According to RPBE//rev-vdW-DF2, decomposition of adsorbed CNC(CH2)NC to adsorbed CH2CNC and adsorbed CN on the Ru(0001) surface (remark: not checked against measurements) has a reaction energy (each species adsorbed separately) of 0.07 eV.

According to optB88-vdW//r2SCAN+rVV10, the reaction O-H* + Ru(tmm)(CO)3 → O-Ru(CO)3(tmm·H)* (Ru(tmm)(CO)3 = tricarbonyl(trimethylenemethane)ruthenium) at a full inhibitor layer of butyl(dimethylamino)dimethylsilane (bound by SiMe2(nBu)(NMe2) + H* → SiC6H15* + C2H7N; 2.1 per nm²), less one molecule per cell, on amorphous SiO2 with 4.1 OH per nm² (1.45 nm² cell) (remark: not checked against measurements; one patch of a glass that a learned potential made; the slab has a lower form) has a reaction energy (from the separated reactants to the adsorbed products) of -0.86 eV.

According to optB88-vdW//rev-vdW-DF2, the reaction MoO2(acac)2* → MoO2(acac)* + acac* on Mo(111) (acac: acetylacetonate) (remark: this method puts whole depositions too far uphill) has a reaction energy (each species adsorbed separately) of -1.28 eV.